Calculated properties

Ge(111) with a single hydrogen atom chemisorbed on each first-layer germanium atom, etch step (*Ge)GeH2(OH) + HF(g) + H2O(g) → *GeH + GeH2F(OH)(g) + H2O(g) (HF breaking the last Ge-Ge back bond, with H2O as the proton's relay), cell area 1.25 nm²
functional: transition-state theory on RPBE//r²SCAN+rVV10
remark: r2SCAN+rVV10 missed its lab check on barriers
log10(k/s⁻¹) for barrier crossing from the adsorbed state at 25 °C: -14.2
log10(k/s⁻¹) for barrier crossing from the adsorbed state at 250 °C: -3.1
log10(k/s⁻¹) for barrier crossing from the adsorbed state at 600 °C: 2.8

α-cristobalite SiO2(101) with 4.9 single silanols per nm², reaction O-VO(OiPr)2* → O-VO(OH)(OiPr)* + MeCH=CH2 (alkene elimination; following O-H* + VO(OiPr)3 → O-VO(OiPr)2* + iPrOH; the grafted V is bonded to one O of the surface), 1.63 nm² cell
functional: transition-state theory on r²SCAN+rVV10
remark: not checked against measurements
log10 of the rate constant in s⁻¹ at 100 °C: -9.2
log10 of the rate constant in s⁻¹ at 200 °C: -4.4
log10 of the rate constant in s⁻¹ at 300 °C: -1.2
log10 of the rate constant in s⁻¹ at 400 °C: 1.0